Ga2Al2C3 [R-3m], (11-20) surface, 6.7 Å film; PBE+D3(BJ) (remark: doubtful: it includes the strain energy of another functional's geometry); surface energy 1.9 J/m²
LiHS [Ama2, no. 40], neutral interstitial lithium, relative to the pure elements, supercell of 48 atoms; MACE-MPA-0+D3(BJ) (machine-learned potential) (remark: doubtful: it relaxed to a cell whose proportions differ from the given one's by over 8%); formation energy -1.3 eV
alpha-SnO [P4/nmm], sheet, 5 layers; PBE+D3(BJ); mean distance to the nearest neighbour 2.244 Å; height between the outermost atoms 21.47 Å; mean spacing of the layers 4.780 Å
MgPb [C2/m, no. 12], (100)-oriented surface, 16.4 Å thick layer; LDA (remark: doubtful); density of states within about 0.2 eV of the Fermi level 0.413 states/eV per atom
MoSSe, neutral selenium antisite on the sulfur site in a sheet, calculated in a cell of 36 atoms; GGA-PBEsol; height between the outermost atoms 3.413 Å; mean outward shift of the defect site's first shell of neighbours 0.008 Å; largest shift of a host atom 0.046 Å
Re2WO9 [P-3m1]; LDA (remark: doubtful); volume 13 Å³ per atom
Sn5Si3 [P-43m]; BLYP; volume 32 Å³ per atom
1T-SnSe2 [P-3m1, no. 164], atomically thin sheet, 3-layer; HSE06@PBE; calculated band gap 1.2 eV; vs measured: bulk SnSe2 (trigonal, P-3m1): band gap = 0.97 eV (indirect)
ordered Mg0.6Zn0.4O [C2/m, no. 12]; LDA (remark: doubtful); hole mass (harmonic mean over directions) 0.962 m_e
CoNi2Al3 [P-3m1, no. 164], (10-10)-oriented surface, 14.0 Å thick layer; r2SCAN+rVV10 (remark: doubtful: it includes the strain energy of another functional's geometry); surface energy 2.5 J/m²
LiGaTe2, thin film exposing the (11-20) face, about 11 Å thick, orientation given in the ordered crystal's axes, with sulfur in place of the outermost tellurium; GGA-PBE; electron affinity 4.4 eV
Au6InSn [P4/mmm, no. 123]; LDA; volume 18 Å³ per atom